hexagonal BN, N_B-H_i, at the measured lattice, charge -2, spin 1/2, about C1 symmetry, nucleus: B with 3 N at 1.43 to 1.44 Å, 2.39 Å from the atom with the most spin by r2SCAN on HSE06 geometries (remark: in a test radical the isotropic part was over 25% off the all-electron value) => a_iso(¹¹B) 28.8 MHz, A_dip(¹¹B) (A∥ = A_iso + 2A_dip) 5.66 MHz